DFT results

With r²SCAN+SOC, we obtain for a (100)-oriented surface of NaPrTiO4 (sodium praseodymium titanium oxide) [P4/nmm, No. 129] (3.7 Å film) a largest local spin magnetic moment μ_spin of 1.808 μ_B and a largest magnitude of the atomic orbital moment μL of 0.360 μ_B. With vdW-DF-C09, we obtain for a neutral sodium-on-tin antisite defect (Na_{Sn}) in Na10SrSn12 intermetallic [I-43m, No. 217] (46-atom cell) (remark: doubtful: the result may have an error that comes from the set-up or the analysis) a largest local spin magnetic moment μ_spin of 0.158 μ_B.